## Ba2Te2SeS in P1
r²SCAN results
cell volume per atom: 36.8 A^3/atom